First-principles data

Task: estimate the DFT (r2SCAN) result for Li4AgCl5 in I-4.
Answer: cell volume per atom 21.5 Å3/atom

Task: estimate the r2SCAN+rVV10 result for AuAgS in Pbcm.
Answer: cell volume per atom 21.8 Å3/atom